When LuNbSe₄ in P6̄m2, no. 187 (at a (0001) biaxial strain of -1%) is calculated with PBE+D3(BJ) (remark: doubtful), the density of states within about 0.4 eV of the Fermi level is 0.761 states/eV per atom. When TaCo₂Al in P4/mmm, no. 123 is calculated with GGA-PBE, the density of states within about 0.4 eV of the Fermi level is 0.717 states/eV per atom. We ran GGA-PBE on the neutral Ni vacancy in ZrRuNiSi₂ in I4̄m2, no. 119 (calculated in a cell of 25 atoms) and found that its density of states within about 0.4 eV of the Fermi level is 0.564 states/eV per atom. When Ag₃SbO₄ in P4̄3n, no. 218 is calculated with DFT-LDA, the density of states within about 0.4 eV of the Fermi level is 0.365 states/eV per atom. We ran DFT-LDA on a substitutional Hf impurity at the Ta site in Ta₂Si in I4/mcm, no. 140 (25% Hf-doped) and found that its density of states within about 0.4 eV of the Fermi level is 0.570 states/eV per atom. We ran r²SCAN on TaMoSe₄ in C2/m, no. 12 (remark: doubtful) and found that its density of states within about 0.4 eV of the Fermi level is 0.455 states/eV per atom. When a substitutional Cl impurity at the S site (site 2 of 3) in Pt₂S₃Te in P3m1, no. 156 (1 in every 12 substituted) is calculated with MS2, the density of states within about 0.4 eV of the Fermi level is 0.241 states/eV per atom. We ran PBE+U on the neutral vacancy in Cu in Fm3̄m, no. 225 (calculated in a cell of 27 atoms) and found that its density of states within about 0.4 eV of the Fermi level is 0.222 states/eV per atom. We ran GGA-PBE on a neutral C-on-Si antisite in Si₄GeC₃ in P4̄3m, no. 215 (calculated in a cell of 32 atoms) (remark: doubtful) and found that its density of states within about 0.4 eV of the Fermi level is 0.109 states/eV per atom. When Al substituting for Si (next to 3 Ge, 2 Si and 5 W) in W3GeSi5 in Fmm2 (1 in 15) is calculated with GGA-PBE, the density of states within about 0.4 eV of the Fermi level is 0.176 states/eV per atom. When the neutral Ga vacancy in Li₂RhGa in F4̄3m, no. 216 (calculated in a cell of 32 atoms) is calculated with SCAN, the density of states within about 0.4 eV of the Fermi level is 0.295 states/eV per atom. When Mo2Si3C5 in R3m is calculated with r²SCAN, the density of states within about 0.4 eV of the Fermi level is 0.334 states/eV per atom. We ran revTPSS on the neutral Si vacancy in NaAlSi in Cmme, no. 67 (biaxially strained by -1% in the (110) plane, cell of 24 atoms) and found that its density of states within about 0.4 eV of the Fermi level is 0.195 states/eV per atom. When Cu substituting for Au in CoAuSi2 in Pmn21 (25% Cu) is calculated with DFT-LDA (remark: doubtful: the average over energy may be far from the value at the Fermi level itself, and can even change the other way), the density of states within about 0.4 eV of the Fermi level is 0.326 states/eV per atom. When a substitutional Co impurity at the Fe site in tetragonal BaFe₂As₂ (10% Co-doped) is calculated with AM05, the density of states within about 0.4 eV of the Fermi level is 0.790 states/eV per atom. We ran DFT-LDA on TaPbS2 in P63/mmc and found that its density of states within about 0.4 eV of the Fermi level is 0.288 states/eV per atom. When Zr substituting for Ti in beta-TiCl3 in P63/mcm (16.7% Zr) is calculated with PBE+D3(BJ) (remark: doubtful), the density of states within about 0.4 eV of the Fermi level is 0.470 states/eV per atom. When Sn2Ge5C in Pm is calculated with r²SCAN, the density of states within about 0.4 eV of the Fermi level is 0.216 states/eV per atom. We ran r²SCAN on a substitutional Se impurity at the F site in Ta₂F in Fmmm, no. 69 (1 in every 12 substituted) and found that its density of states within about 0.4 eV of the Fermi level is 0.631 states/eV per atom. We ran SCAN on a substitutional C impurity at the N site (next to 6 Ti) in ZrTi₃Nb₂N₆ in P4/mmm, no. 123 (16.7% C-doped) and found that its density of states within about 0.4 eV of the Fermi level is 0.385 states/eV per atom. When a neutral Nb-on-In antisite in Nb₆AlIn in Pm3̄, no. 200 (calculated in a cell of 32 atoms) is calculated with GGA-PBE, the density of states within about 0.4 eV of the Fermi level is 1.203 states/eV per atom. When a neutral Ti-on-Nb antisite in Ti₂TaNbRu₄ in R3̄m, no. 166 (calculated in a cell of 32 atoms) is calculated with r²SCAN, the density of states within about 0.4 eV of the Fermi level is 0.967 states/eV per atom. We ran GGA-PBEsol on the neutral N vacancy (site 1 of 5) in Ga₆N₅P in P3m1, no. 156 (calculated in a cell of 36 atoms) and found that its density of states within about 0.4 eV of the Fermi level is 0.118 states/eV per atom. We ran LAK on L10 CuNi (remark: doubtful) and found that its density of states within about 0.4 eV of the Fermi level is 1.077 states/eV per atom.